Computed values

* copper gallium oxide (CuGaO$_2$) [R-3m], temperature: 300, mass of: Ga, mass: 50.9: Boltzmann equation in PET-MAD, on a structure that the potential relaxed and DFT didn't, with Ga's mass set to 50.9 relative coherence contribution to the lattice thermal conductivity at 300 K (BTE, machine-learned potential, mass of one element modified) 0.62 %, 4ph share of the total scattering rate of heat-carrying phonons at 300 K (phonon BTE with an ML potential, mass substitution on one element) 12.9 %, phonon mean free path at 50% cumulative lattice thermal conductivity at 300 K (BTE, machine-learning potential, one element's mass changed) 82.1 nm, a-axis lattice thermal conductivity at 300 K (BTE, machine-learned potential, atomic mass of one element modified) 20.81 W m⁻¹ K⁻¹, b-axis lattice thermal conductivity κ$_{lat}$ at 300 K with mass substitution on one element (machine-learned interatomic potential, phonon BTE) 20.81 W m⁻¹ K⁻¹, c-axis κ$_L$ at 300 K (MLIP, phonon BTE, one element's mass modified) 46.39 W m⁻¹ K⁻¹
* CuBe2GaSe4 [I-4], temperature: 300, mass of: Cu, mass: 7.0: Boltzmann equation in PET-MAD, on a structure that the potential relaxed and DFT didn't, with Cu's mass set to 7 relative coherence contribution to the lattice thermal conductivity at 300 K (BTE, machine-learned potential, mass of one element modified) 0.25 %, 4ph share of the total scattering rate of heat-carrying phonons at 300 K (phonon BTE with an ML potential, mass substitution on one element) 7.7 %, phonon mean free path at 50% cumulative lattice thermal conductivity at 300 K (BTE, machine-learning potential, one element's mass changed) 155.8 nm, a-axis lattice thermal conductivity at 300 K (BTE, machine-learned potential, atomic mass of one element modified) 25.75 W m⁻¹ K⁻¹, b-axis lattice thermal conductivity κ$_{lat}$ at 300 K with mass substitution on one element (machine-learned interatomic potential, phonon BTE) 25.75 W m⁻¹ K⁻¹, c-axis κ$_L$ at 300 K (MLIP, phonon BTE, one element's mass modified) 23.01 W m⁻¹ K⁻¹
* MnPt$_3$O$_6$ [Cmmm], temperature: 300, mass of: Mn, mass: 220.0: Boltzmann equation in PET-OMat, on a structure that the potential relaxed and DFT didn't, with Mn's mass set to 220 relative coherence contribution to the lattice thermal conductivity at 300 K (BTE, machine-learned potential, mass of one element modified) 0.68 %, 4ph share of the total scattering rate of heat-carrying phonons at 300 K (phonon BTE with an ML potential, mass substitution on one element) 5.1 %, phonon mean free path at 50% cumulative lattice thermal conductivity at 300 K (BTE, machine-learning potential, one element's mass changed) 72.3 nm, a-axis lattice thermal conductivity at 300 K (BTE, machine-learned potential, atomic mass of one element modified) 19.98 W m⁻¹ K⁻¹, b-axis lattice thermal conductivity κ$_{lat}$ at 300 K with mass substitution on one element (machine-learned interatomic potential, phonon BTE) 14.94 W m⁻¹ K⁻¹, c-axis κ$_L$ at 300 K (MLIP, phonon BTE, one element's mass modified) 30.86 W m⁻¹ K⁻¹
* Cs$_3$YBi$_2$ [Ibam], temperature: 300, mass of: Cs, mass: 85.5: Boltzmann equation in PET-MAD, on a structure that the potential relaxed and DFT didn't, with Cs's mass set to 85.5 relative coherence contribution to the lattice thermal conductivity at 300 K (BTE, machine-learned potential, mass of one element modified) 19.48 %, 4ph share of the total scattering rate of heat-carrying phonons at 300 K (phonon BTE with an ML potential, mass substitution on one element) 22.1 %, phonon mean free path at 50% cumulative lattice thermal conductivity at 300 K (BTE, machine-learning potential, one element's mass changed) 5.7 nm, a-axis lattice thermal conductivity at 300 K (BTE, machine-learned potential, atomic mass of one element modified) 0.22 W m⁻¹ K⁻¹, b-axis lattice thermal conductivity κ$_{lat}$ at 300 K with mass substitution on one element (machine-learned interatomic potential, phonon BTE) 0.24 W m⁻¹ K⁻¹, c-axis κ$_L$ at 300 K (MLIP, phonon BTE, one element's mass modified) 0.59 W m⁻¹ K⁻¹
* HgGa2GeAs4 [I-42m], temperature: 300, grain: 50, mass of: Ge, mass: 28.1: Boltzmann equation in PET-MAD, on a structure that the potential relaxed and DFT didn't, with Ge's mass set to 28.1 relative coherence contribution to the lattice thermal conductivity at 300 K (BTE, machine-learned potential, mass of one element modified) 1.09 %, 4ph share of the total scattering rate of heat-carrying phonons at 300 K (phonon BTE with an ML potential, mass substitution on one element) 12.0 %, phonon mean free path at 50% cumulative lattice thermal conductivity at 300 K (BTE, machine-learning potential, one element's mass changed) 92.1 nm, a-axis lattice thermal conductivity at 300 K (BTE, machine-learned potential, atomic mass of one element modified) 8.41 W m⁻¹ K⁻¹, b-axis lattice thermal conductivity κ$_{lat}$ at 300 K with mass substitution on one element (machine-learned interatomic potential, phonon BTE) 8.41 W m⁻¹ K⁻¹, c-axis κ$_L$ at 300 K (MLIP, phonon BTE, one element's mass modified) 6.79 W m⁻¹ K⁻¹
* calcium hafnate (CaHfO$_3$) [Pnma], temperature: 300, mass of: Ca, mass: 87.6: Boltzmann equation in PET-MAD, on a structure that the potential relaxed and DFT didn't, with Ca's mass set to 87.6 relative coherence contribution to the lattice thermal conductivity at 300 K (BTE, machine-learned potential, mass of one element modified) 10.54 %, 4ph share of the total scattering rate of heat-carrying phonons at 300 K (phonon BTE with an ML potential, mass substitution on one element) 9.5 %, phonon mean free path at 50% cumulative lattice thermal conductivity at 300 K (BTE, machine-learning potential, one element's mass changed) 23.8 nm, a-axis lattice thermal conductivity at 300 K (BTE, machine-learned potential, atomic mass of one element modified) 4.48 W m⁻¹ K⁻¹, b-axis lattice thermal conductivity κ$_{lat}$ at 300 K with mass substitution on one element (machine-learned interatomic potential, phonon BTE) 5.12 W m⁻¹ K⁻¹, c-axis κ$_L$ at 300 K (MLIP, phonon BTE, one element's mass modified) 5.34 W m⁻¹ K⁻¹
* Pb2Sb2O7 [Ima2], temperature: 300, mass of: Pb, mass: 137.3: Boltzmann equation in PET-MAD, on a structure that the potential relaxed and DFT didn't, with Pb's mass set to 137.3 relative coherence contribution to the lattice thermal conductivity at 300 K (BTE, machine-learned potential, mass of one element modified) 38.91 %, 4ph share of the total scattering rate of heat-carrying phonons at 300 K (phonon BTE with an ML potential, mass substitution on one element) 14.2 %, phonon mean free path at 50% cumulative lattice thermal conductivity at 300 K (BTE, machine-learning potential, one element's mass changed) 1.9 nm, a-axis lattice thermal conductivity at 300 K (BTE, machine-learned potential, atomic mass of one element modified) 1.58 W m⁻¹ K⁻¹, b-axis lattice thermal conductivity κ$_{lat}$ at 300 K with mass substitution on one element (machine-learned interatomic potential, phonon BTE) 1.50 W m⁻¹ K⁻¹, c-axis κ$_L$ at 300 K (MLIP, phonon BTE, one element's mass modified) 1.40 W m⁻¹ K⁻¹
* sodium molybdate (Na$_2$MoO$_4$) [Fd-3m], temperature: 300, mass of: Na, mass: 107.9: Boltzmann equation in PET-MAD, on a structure that the potential relaxed and DFT didn't, with Na's mass set to 107.9 relative coherence contribution to the lattice thermal conductivity at 300 K (BTE, machine-learned potential, mass of one element modified) 8.40 %, 4ph share of the total scattering rate of heat-carrying phonons at 300 K (phonon BTE with an ML potential, mass substitution on one element) 17.9 %, phonon mean free path at 50% cumulative lattice thermal conductivity at 300 K (BTE, machine-learning potential, one element's mass changed) 15.1 nm, a-axis lattice thermal conductivity at 300 K (BTE, machine-learned potential, atomic mass of one element modified) 2.54 W m⁻¹ K⁻¹, b-axis lattice thermal conductivity κ$_{lat}$ at 300 K with mass substitution on one element (machine-learned interatomic potential, phonon BTE) 2.54 W m⁻¹ K⁻¹, c-axis κ$_L$ at 300 K (MLIP, phonon BTE, one element's mass modified) 2.54 W m⁻¹ K⁻¹
* GaAl$_4$N$_5$ [R3m], temperature: 300, grain: 20, mass of: Ga, mass: 27.0: Boltzmann equation in PET-MAD, on a structure that the potential relaxed and DFT didn't, with Ga's mass set to 27 relative coherence contribution to the lattice thermal conductivity at 300 K (BTE, machine-learned potential, mass of one element modified) 0.63 %, 4ph share of the total scattering rate of heat-carrying phonons at 300 K (phonon BTE with an ML potential, mass substitution on one element) 2.1 %, phonon mean free path at 50% cumulative lattice thermal conductivity at 300 K (BTE, machine-learning potential, one element's mass changed) 171.5 nm, a-axis lattice thermal conductivity at 300 K (BTE, machine-learned potential, atomic mass of one element modified) 241.52 W m⁻¹ K⁻¹, b-axis lattice thermal conductivity κ$_{lat}$ at 300 K with mass substitution on one element (machine-learned interatomic potential, phonon BTE) 241.52 W m⁻¹ K⁻¹, c-axis κ$_L$ at 300 K (MLIP, phonon BTE, one element's mass modified) 192.56 W m⁻¹ K⁻¹
* CuPt2RhO6 [C2/m], temperature: 300, mass of: Pt, mass: 58.9: Boltzmann equation in PET-MAD, on a structure that the potential relaxed and DFT didn't, with Pt's mass set to 58.9 relative coherence contribution to the lattice thermal conductivity at 300 K (BTE, machine-learned potential, mass of one element modified) 0.50 %, 4ph share of the total scattering rate of heat-carrying phonons at 300 K (phonon BTE with an ML potential, mass substitution on one element) 3.0 %, phonon mean free path at 50% cumulative lattice thermal conductivity at 300 K (BTE, machine-learning potential, one element's mass changed) 77.8 nm, a-axis lattice thermal conductivity at 300 K (BTE, machine-learned potential, atomic mass of one element modified) 50.76 W m⁻¹ K⁻¹, b-axis lattice thermal conductivity κ$_{lat}$ at 300 K with mass substitution on one element (machine-learned interatomic potential, phonon BTE) 42.92 W m⁻¹ K⁻¹, c-axis κ$_L$ at 300 K (MLIP, phonon BTE, one element's mass modified) 20.13 W m⁻¹ K⁻¹
* AlMoO$_3$ [R3c], temperature: 300, grain: 20, mass of: Al, mass: 96.0: Boltzmann equation in PET-OMat, on a structure that the potential relaxed and DFT didn't, with Al's mass set to 96 relative coherence contribution to the lattice thermal conductivity at 300 K (BTE, machine-learned potential, mass of one element modified) 3.32 %, 4ph share of the total scattering rate of heat-carrying phonons at 300 K (phonon BTE with an ML potential, mass substitution on one element) 6.8 %, phonon mean free path at 50% cumulative lattice thermal conductivity at 300 K (BTE, machine-learning potential, one element's mass changed) 51.7 nm, a-axis lattice thermal conductivity at 300 K (BTE, machine-learned potential, atomic mass of one element modified) 10.49 W m⁻¹ K⁻¹, b-axis lattice thermal conductivity κ$_{lat}$ at 300 K with mass substitution on one element (machine-learned interatomic potential, phonon BTE) 10.49 W m⁻¹ K⁻¹, c-axis κ$_L$ at 300 K (MLIP, phonon BTE, one element's mass modified) 11.22 W m⁻¹ K⁻¹
* Cs$_2$MgCd$_2$Te$_4$ [Ibam], temperature: 300, mass of: Cd, mass: 200.6: Boltzmann equation in PET-MAD, on a structure that the potential relaxed and DFT didn't, with Cd's mass set to 200.6 relative coherence contribution to the lattice thermal conductivity at 300 K (BTE, machine-learned potential, mass of one element modified) 16.94 %, 4ph share of the total scattering rate of heat-carrying phonons at 300 K (phonon BTE with an ML potential, mass substitution on one element) 15.8 %, phonon mean free path at 50% cumulative lattice thermal conductivity at 300 K (BTE, machine-learning potential, one element's mass changed) 13.2 nm, a-axis lattice thermal conductivity at 300 K (BTE, machine-learned potential, atomic mass of one element modified) 0.45 W m⁻¹ K⁻¹, b-axis lattice thermal conductivity κ$_{lat}$ at 300 K with mass substitution on one element (machine-learned interatomic potential, phonon BTE) 0.46 W m⁻¹ K⁻¹, c-axis κ$_L$ at 300 K (MLIP, phonon BTE, one element's mass modified) 0.33 W m⁻¹ K⁻¹
* copper aluminum oxide (CuAlO$_2$) [R-3m], temperature: 300, grain: 20, mass of: Cu, mass: 23.0: Boltzmann equation in PET-MAD, on a structure that the potential relaxed and DFT didn't, with Cu's mass set to 23 relative coherence contribution to the lattice thermal conductivity at 300 K (BTE, machine-learned potential, mass of one element modified) 0.33 %, 4ph share of the total scattering rate of heat-carrying phonons at 300 K (phonon BTE with an ML potential, mass substitution on one element) 8.5 %, phonon mean free path at 50% cumulative lattice thermal conductivity at 300 K (BTE, machine-learning potential, one element's mass changed) 58.6 nm, a-axis lattice thermal conductivity at 300 K (BTE, machine-learned potential, atomic mass of one element modified) 54.94 W m⁻¹ K⁻¹, b-axis lattice thermal conductivity κ$_{lat}$ at 300 K with mass substitution on one element (machine-learned interatomic potential, phonon BTE) 54.94 W m⁻¹ K⁻¹, c-axis κ$_L$ at 300 K (MLIP, phonon BTE, one element's mass modified) 82.41 W m⁻¹ K⁻¹
* K4In4Ge12Si7 [P-43n], temperature: 300, mass of: K, mass: 23.0: Boltzmann equation in PET-MAD, on a structure that the potential relaxed and DFT didn't, with K's mass set to 23 relative coherence contribution to the lattice thermal conductivity at 300 K (BTE, machine-learned potential, mass of one element modified) 13.48 %, 4ph share of the total scattering rate of heat-carrying phonons at 300 K (phonon BTE with an ML potential, mass substitution on one element) 9.7 %, phonon mean free path at 50% cumulative lattice thermal conductivity at 300 K (BTE, machine-learning potential, one element's mass changed) 65.7 nm, a-axis lattice thermal conductivity at 300 K (BTE, machine-learned potential, atomic mass of one element modified) 1.61 W m⁻¹ K⁻¹, b-axis lattice thermal conductivity κ$_{lat}$ at 300 K with mass substitution on one element (machine-learned interatomic potential, phonon BTE) 1.61 W m⁻¹ K⁻¹, c-axis κ$_L$ at 300 K (MLIP, phonon BTE, one element's mass modified) 1.61 W m⁻¹ K⁻¹
* PtSiS [P2$_1$3], temperature: 300, mass of: S, mass: 79.0: Boltzmann equation in PET-MAD, on a structure that the potential relaxed and DFT didn't, with S's mass set to 79 relative coherence contribution to the lattice thermal conductivity at 300 K (BTE, machine-learned potential, mass of one element modified) 0.31 %, 4ph share of the total scattering rate of heat-carrying phonons at 300 K (phonon BTE with an ML potential, mass substitution on one element) 3.7 %, phonon mean free path at 50% cumulative lattice thermal conductivity at 300 K (BTE, machine-learning potential, one element's mass changed) 120.3 nm, a-axis lattice thermal conductivity at 300 K (BTE, machine-learned potential, atomic mass of one element modified) 27.86 W m⁻¹ K⁻¹, b-axis lattice thermal conductivity κ$_{lat}$ at 300 K with mass substitution on one element (machine-learned interatomic potential, phonon BTE) 27.86 W m⁻¹ K⁻¹, c-axis κ$_L$ at 300 K (MLIP, phonon BTE, one element's mass modified) 27.86 W m⁻¹ K⁻¹
* AuAlO2 [P63/mmc], temperature: 300, mass of: Au, mass: 23.0: Boltzmann equation in PET-MAD, on a structure that the potential relaxed and DFT didn't, with Au's mass set to 23 relative coherence contribution to the lattice thermal conductivity at 300 K (BTE, machine-learned potential, mass of one element modified) 0.72 %, 4ph share of the total scattering rate of heat-carrying phonons at 300 K (phonon BTE with an ML potential, mass substitution on one element) 6.5 %, phonon mean free path at 50% cumulative lattice thermal conductivity at 300 K (BTE, machine-learning potential, one element's mass changed) 34.1 nm, a-axis lattice thermal conductivity at 300 K (BTE, machine-learned potential, atomic mass of one element modified) 51.45 W m⁻¹ K⁻¹, b-axis lattice thermal conductivity κ$_{lat}$ at 300 K with mass substitution on one element (machine-learned interatomic potential, phonon BTE) 51.45 W m⁻¹ K⁻¹, c-axis κ$_L$ at 300 K (MLIP, phonon BTE, one element's mass modified) 39.30 W m⁻¹ K⁻¹
* Cs$_2$Ga$_2$TaVO$_9$ [P2$_1$/m], temperature: 300, mass of: V, mass: 74.9: Boltzmann equation in PET-MAD, on a structure that the potential relaxed and DFT didn't, with V's mass set to 74.9 relative coherence contribution to the lattice thermal conductivity at 300 K (BTE, machine-learned potential, mass of one element modified) 30.81 %, 4ph share of the total scattering rate of heat-carrying phonons at 300 K (phonon BTE with an ML potential, mass substitution on one element) 18.2 %, phonon mean free path at 50% cumulative lattice thermal conductivity at 300 K (BTE, machine-learning potential, one element's mass changed) 7.2 nm, a-axis lattice thermal conductivity at 300 K (BTE, machine-learned potential, atomic mass of one element modified) 1.08 W m⁻¹ K⁻¹, b-axis lattice thermal conductivity κ$_{lat}$ at 300 K with mass substitution on one element (machine-learned interatomic potential, phonon BTE) 1.32 W m⁻¹ K⁻¹, c-axis κ$_L$ at 300 K (MLIP, phonon BTE, one element's mass modified) 1.15 W m⁻¹ K⁻¹
* CaTaNbO$_4$ [Pma2], temperature: 300, mass of: Nb, mass: 181.0: Boltzmann equation in PET-MAD, on a structure that the potential relaxed and DFT didn't, with Nb's mass set to 181 relative coherence contribution to the lattice thermal conductivity at 300 K (BTE, machine-learned potential, mass of one element modified) 1.16 %, 4ph share of the total scattering rate of heat-carrying phonons at 300 K (phonon BTE with an ML potential, mass substitution on one element) 3.7 %, phonon mean free path at 50% cumulative lattice thermal conductivity at 300 K (BTE, machine-learning potential, one element's mass changed) 98.4 nm, a-axis lattice thermal conductivity at 300 K (BTE, machine-learned potential, atomic mass of one element modified) 37.05 W m⁻¹ K⁻¹, b-axis lattice thermal conductivity κ$_{lat}$ at 300 K with mass substitution on one element (machine-learned interatomic potential, phonon BTE) 11.09 W m⁻¹ K⁻¹, c-axis κ$_L$ at 300 K (MLIP, phonon BTE, one element's mass modified) 39.01 W m⁻¹ K⁻¹
* KNaGa$_2$BiSb$_7$ [Pmn2$_1$], temperature: 300, mass of: Bi, mass: 121.8: Boltzmann equation in PET-MAD, on a structure that the potential relaxed and DFT didn't, with Bi's mass set to 121.8 relative coherence contribution to the lattice thermal conductivity at 300 K (BTE, machine-learned potential, mass of one element modified) 18.69 %, 4ph share of the total scattering rate of heat-carrying phonons at 300 K (phonon BTE with an ML potential, mass substitution on one element) 18.6 %, phonon mean free path at 50% cumulative lattice thermal conductivity at 300 K (BTE, machine-learning potential, one element's mass changed) 7.2 nm, a-axis lattice thermal conductivity at 300 K (BTE, machine-learned potential, atomic mass of one element modified) 1.12 W m⁻¹ K⁻¹, b-axis lattice thermal conductivity κ$_{lat}$ at 300 K with mass substitution on one element (machine-learned interatomic potential, phonon BTE) 0.28 W m⁻¹ K⁻¹, c-axis κ$_L$ at 300 K (MLIP, phonon BTE, one element's mass modified) 0.30 W m⁻¹ K⁻¹
* CuScO2 [R-3m], temperature: 300, mass of: Cu, mass: 16.0: Boltzmann equation in PET-MAD, on a structure that the potential relaxed and DFT didn't, with Cu's mass set to 16 relative coherence contribution to the lattice thermal conductivity at 300 K (BTE, machine-learned potential, mass of one element modified) 0.61 %, 4ph share of the total scattering rate of heat-carrying phonons at 300 K (phonon BTE with an ML potential, mass substitution on one element) 12.4 %, phonon mean free path at 50% cumulative lattice thermal conductivity at 300 K (BTE, machine-learning potential, one element's mass changed) 98.8 nm, a-axis lattice thermal conductivity at 300 K (BTE, machine-learned potential, atomic mass of one element modified) 23.55 W m⁻¹ K⁻¹, b-axis lattice thermal conductivity κ$_{lat}$ at 300 K with mass substitution on one element (machine-learned interatomic potential, phonon BTE) 23.55 W m⁻¹ K⁻¹, c-axis κ$_L$ at 300 K (MLIP, phonon BTE, one element's mass modified) 34.58 W m⁻¹ K⁻¹
* TaAsO$_5$ [P-1], temperature: 300, mass of: As, mass: 121.8: Boltzmann equation in PET-MAD, on a structure that the potential relaxed and DFT didn't, with As's mass set to 121.8 relative coherence contribution to the lattice thermal conductivity at 300 K (BTE, machine-learned potential, mass of one element modified) 2.00 %, 4ph share of the total scattering rate of heat-carrying phonons at 300 K (phonon BTE with an ML potential, mass substitution on one element) 3.0 %, phonon mean free path at 50% cumulative lattice thermal conductivity at 300 K (BTE, machine-learning potential, one element's mass changed) 55.4 nm, a-axis lattice thermal conductivity at 300 K (BTE, machine-learned potential, atomic mass of one element modified) 11.58 W m⁻¹ K⁻¹, b-axis lattice thermal conductivity κ$_{lat}$ at 300 K with mass substitution on one element (machine-learned interatomic potential, phonon BTE) 12.86 W m⁻¹ K⁻¹, c-axis κ$_L$ at 300 K (MLIP, phonon BTE, one element's mass modified) 18.93 W m⁻¹ K⁻¹
* ZnAl4As4Se [R3m], temperature: 300, mass of: Zn, mass: 27.0: Boltzmann equation in PET-MAD, on a structure that the potential relaxed and DFT didn't, with Zn's mass set to 27 relative coherence contribution to the lattice thermal conductivity at 300 K (BTE, machine-learned potential, mass of one element modified) 0.44 %, 4ph share of the total scattering rate of heat-carrying phonons at 300 K (phonon BTE with an ML potential, mass substitution on one element) 14.2 %, phonon mean free path at 50% cumulative lattice thermal conductivity at 300 K (BTE, machine-learning potential, one element's mass changed) 290.1 nm, a-axis lattice thermal conductivity at 300 K (BTE, machine-learned potential, atomic mass of one element modified) 43.31 W m⁻¹ K⁻¹, b-axis lattice thermal conductivity κ$_{lat}$ at 300 K with mass substitution on one element (machine-learned interatomic potential, phonon BTE) 43.31 W m⁻¹ K⁻¹, c-axis κ$_L$ at 300 K (MLIP, phonon BTE, one element's mass modified) 33.56 W m⁻¹ K⁻¹
* Cd$_2$Sn$_3$O$_8$ [C2/m], temperature: 300, mass of: Cd, mass: 300.0: Boltzmann equation in PET-MAD, on a structure that the potential relaxed and DFT didn't, with Cd's mass set to 300 relative coherence contribution to the lattice thermal conductivity at 300 K (BTE, machine-learned potential, mass of one element modified) 4.53 %, 4ph share of the total scattering rate of heat-carrying phonons at 300 K (phonon BTE with an ML potential, mass substitution on one element) 6.6 %, phonon mean free path at 50% cumulative lattice thermal conductivity at 300 K (BTE, machine-learning potential, one element's mass changed) 36.9 nm, a-axis lattice thermal conductivity at 300 K (BTE, machine-learned potential, atomic mass of one element modified) 4.55 W m⁻¹ K⁻¹, b-axis lattice thermal conductivity κ$_{lat}$ at 300 K with mass substitution on one element (machine-learned interatomic potential, phonon BTE) 5.68 W m⁻¹ K⁻¹, c-axis κ$_L$ at 300 K (MLIP, phonon BTE, one element's mass modified) 7.33 W m⁻¹ K⁻¹
* Y$_4$Ni$_3$ZrO$_{14}$ [R-3m], temperature: 300, grain: 50, mass of: Y, mass: 44.0: Boltzmann equation in PET-MAD, on a structure that the potential relaxed and DFT didn't, with Y's mass set to 44 relative coherence contribution to the lattice thermal conductivity at 300 K (BTE, machine-learned potential, mass of one element modified) 15.08 %, 4ph share of the total scattering rate of heat-carrying phonons at 300 K (phonon BTE with an ML potential, mass substitution on one element) 15.0 %, phonon mean free path at 50% cumulative lattice thermal conductivity at 300 K (BTE, machine-learning potential, one element's mass changed) 34.7 nm, a-axis lattice thermal conductivity at 300 K (BTE, machine-learned potential, atomic mass of one element modified) 4.42 W m⁻¹ K⁻¹, b-axis lattice thermal conductivity κ$_{lat}$ at 300 K with mass substitution on one element (machine-learned interatomic potential, phonon BTE) 4.42 W m⁻¹ K⁻¹, c-axis κ$_L$ at 300 K (MLIP, phonon BTE, one element's mass modified) 4.56 W m⁻¹ K⁻¹